DFT results

r2SCAN+U predicts that CuIn2GeO6 (P1) has a formation energy relative to the convex hull of 66 meV atom⁻¹ and a D_calc of 6.91 g/cc. DFT-r2SCAN gives EuNi2SiP (I4mm) a maximum ρλ over the transport axes of 16.4 ×10⁻¹⁶ Ω m². r2SCAN+U predicts that BaZnTiF₇ (P2₁/c) has an effective electron mass at 16° to the c direction of 46 m_0. r2SCAN+rVV10 shifted to the HSE06 gap gives KNaRuBr₆ (P312) a n_⊥c (λ = 589 nm) of 2.32 and a refractive index n_c at 589 nm of 2.30. r2SCAN+rVV10 gives TiTaF (Cm) an unscreened plasma energy of the conduction electrons of 3.62 eV, a minimum unscreened plasma energy over polarizations of 0.15 eV, a ħω of the lowest plasmon of 13.05 eV, a solar absorptivity of the opaque material of 48 %, a luminous transmittance T_lum for a 10 nm thin film of 28 % and a spectral width of the indefinite-permittivity range of 0.28 eV. DFT-r2SCAN predicts that TaIr₂ (C2/m) has a real permittivity ε′ at 633 nm of 14 and an imaginary dielectric function ε_2(633 nm) of 30. DFT-r2SCAN predicts that Ca₃Pt₈Bi (R3m) has a maximum ρλ over the transport axes of 23.5 ×10⁻¹⁶ Ω m². r2SCAN+rVV10 gives BiCu₂AlSe₄ (I4̄2m) a Se 4p orbital occupancy per atom of 4.7 and a selenium 4p band centre (filled states only, valence band top at zero) of -3.67 eV.